Calculated properties

With r²SCAN, we obtain for Sn₂Au₁₅Sr₂ [#166] a heat of formation of -0.3 eV per atom.

With r²SCAN, we obtain for Sc4P3S [Cmmm] a ρ_ph(300 K) along the best-conducting direction (r2SCAN, SOC-corrected where applicable) of 13.54 μΩ·cm.

With HSE06, we obtain for Tm2O2(CN2) [P-3m1] (temperature: 300) a largest eigenvalue of the κ_l tensor at 300 K (HSE06 + BTE) of 9.19 W/mK, a Tr(κ_L)/3 of the isotope-pure crystal at 300 K from the phonon Boltzmann equation with HSE06 of 8.26 W/mK, a four-phonon scattering rate normalized to the total rate for heat-carrying phonons at 300 K (BTE at the HSE06 level) of 10.9 %, a phonon mean free path at 50% cumulative lattice thermal conductivity at 300 K (BTE, HSE06) of 28.1 nm, a lattice contribution to the a-axis thermal conductivity at 300 K (HSE06 + BTE) of 9.19 W/mK and a κ_ph,b (300 K, HSE06 BTE) of 9.19 W/mK.

Calculations on Sc₃P₂Te [#71] with r²SCAN yield a mean interband contribution to Im ε between 800 and 2500 nm of 3.9, an average C_abs/V of a small sphere in water (λ = 700–1350 nm) of 9.2 μm² per μm³ and an average C_abs/V of a small sphere in water (λ = 400–700 nm) of 10.6 μm² per μm³.